Computed values

crystal, system, functional, remark, d(O–P) [angstrom], bond length between adsorbate O and surface W [angstrom], H···A contact length of the accepted hydrogen bond (D = O) [angstrom], "height along the surface normal, measured from the adsorbate-free slab's topmost heavy atom [angstrom]"
W(110) (clean surface), "O atom (in C4H10O2P; bonded to P, and to W of the surface; accepting an H bond from O) of reacted BuPO3H2 (split into C4H10O2P (on W) and OH (on W)), at a coverage of 0.67/nm²", r2SCAN+rVV10, other products may be lower, 1.58, 2.12, 1.87, 2.2